MgCdZnS3 in R3m by SevenNet-0 (machine-learned potential) → bulk modulus 57 GPa
TiZr3Ga2 in Fmm2 by GGA-PBEsol → formation energy -0.45 eV per atom
Zn₃Ag in I4/mmm, no. 139, same cell size and shape as PdZn₃ by HSE06 → density of states within about 0.2 eV of the Fermi level 0.219 states/eV per atom
Mg2CdO3 in Immm by GGA-PBEsol → static dielectric constant 18.9
TiSi₅C₆ in P3m1, no. 156 by RS-DDH → theoretical smallest direct gap 1.872 eV
CdBe2S2Se in C222 by HLE17 → mean electron effective mass 0.35 electron masses
K3TaS4 in P-43m by GGA-PBEsol (remark: without LO-TO splitting) → highest zone-center phonon frequency 427 cm⁻¹
AlTi₃C in Pm-3m, no. 221 by HSE06 → volume 14.3 Å³ per atom
InBN2 in P-4m2 by PET-MAD-S 1.6 (machine-learned potential) → elastic constant C44 89.26 GPa, Poisson's ratio (Hill average) 0.302, longitudinal speed of sound in a polycrystal 7.441 km/s, transverse speed of sound in a polycrystal 3.960 km/s, elastic Debye temperature 612.5 K
InCu₂Ta in Fm-3m, no. 225, +1% (110) biaxial strain by HSE06 → lowest optical phonon at the zone centre (negative if imaginary) 133.8 cm⁻¹
WLaF₆ in Fm-3m, no. 225 by SevenNet-0 (machine-learned potential) → bulk modulus 87 GPa
IrCo₅ in C2/m, no. 12 by MGGAC → density of states within about 0.2 eV of the Fermi level 0.634 states/eV per atom, spin polarisation near the Fermi level -46.07 %, largest spin moment on one atom 1.966 μB
SiGe₃S₄Se₄ in Imm2, no. 44 by HSE06+D3(BJ) → mean electron effective mass 0.30 electron masses
CsO₄I in I4₁/amd, no. 141 by LDA → highest zone-centre vibration of the computed cell 802.6 cm⁻¹
ZrCo2Sb2 in I4/mmm by r²SCAN → lowest optical phonon at the zone centre (negative if imaginary) 73.99 cm⁻¹
Ni₃Li in Pm-3m, no. 221 by r²SCAN → lattice constant a 3.478 Å, density 7.226 g/cm³, mean distance to the nearest neighbour 2.459 Å, mean distance from Ni to its 12 nearest neighbours 2.459 Å
Zr₃S₅Te in P3m1, no. 156, at p = 3 GPa by optPBE-vdW → volume 22.9 Å³ per atom
VNb₃Ta₂N₆ in P-6m2, no. 187 by GGA-PBEsol → bulk modulus 346 GPa
InSbTe₄ in C2/m, no. 12 by GGA-PBEsol → density of states within about 0.2 eV of the Fermi level 0.579 states/eV per atom, shear modulus (Hill average) 9.23 GPa, Young's modulus (Hill average) 26.20 GPa, Poisson's ratio (Hill average) 0.419, longitudinal speed of sound in a polycrystal 3.107 km/s, transverse speed of sound in a polycrystal 1.158 km/s
Cr₂ZrSiC₄ in P3m1, no. 156, same cell size and shape as TiCr₂SiC₄ by MACE-MPA-0 (machine-learned potential) → lowest optical phonon at the zone centre (negative if imaginary) 61.99 cm⁻¹
ScTa3Zr2 in P-62m by r²SCAN-L → volume 20.5 Å³ per atom
C40 CrSi2 in P6222, +3% uniaxial strain along [11-20] by DD-r²SCANH → theoretical smallest direct gap 0.951 eV [measured: unstrained CrSi2 (P6222): smallest direct gap 0.67 eV (optical absorption)]
Mo₂ZrHfSi₂ in Cm, no. 8, same cell size and shape as HfZrTa₂Si₂ by HSE06 → theoretical band gap 0.00 eV
GaAl₂N₃ in P-3m1, no. 164 by PET-OMAD-S (machine-learned potential) → elastic constant C44 147.5 GPa, Poisson's ratio (Hill average) 0.227, longitudinal speed of sound in a polycrystal 9.743 km/s, transverse speed of sound in a polycrystal 5.793 km/s, elastic Debye temperature 929.6 K
chalcopyrite GaCuTe₂, uniaxial strain ε = -3% along [110] by MACE-MPA-0+D3(BJ) (machine-learned potential) (remark: without LO-TO splitting) → highest zone-center phonon frequency 211 cm⁻¹
Al₂InSc₃N₆ in Pmmm, no. 47 by GGA-PBEsol (remark: without LO-TO splitting) → highest zone-center phonon frequency 719 cm⁻¹
NiAsTe in Pmn2₁, no. 31 by TM → volume 18.8 Å³ per atom
BiSbO₃ in Pna2₁, no. 33, uniaxial strain ε = +3% along [100] by GGA-PBEsol (remark: without LO-TO splitting) → highest zone-center phonon frequency 630 cm⁻¹
Zr₄Hf in Immm, no. 71 by MACE-MPA-0 (machine-learned potential) → shear modulus (Hill average) 45.38 GPa, Young's modulus (Hill average) 119.3 GPa, Poisson's ratio (Hill average) 0.314, longitudinal speed of sound in a polycrystal 4.606 km/s, transverse speed of sound in a polycrystal 2.398 km/s, elastic Debye temperature 281.4 K
NiPtSi in P3m1, no. 156, uniaxial strain ε = +1.2% along [1-100] by N12 → density of states within about 0.2 eV of the Fermi level 0.433 states/eV per atom, energy relative to the unstrained cell 0.534 meV/atom, uniaxial stress, positive in tension 1.250 GPa
La2Co2NiPtAs4 in C222 by HSE06 → density of states within about 0.4 eV of the Fermi level 0.314 states/eV per atom, spin polarisation near the Fermi level -5.41 %, largest spin moment on one atom 1.883 μB
Al₂Pt₃Mo in P4/mmm, no. 123, same cell size and shape as MoRu₃Al₂ by GGA-PBEsol → theoretical band gap 0.00 eV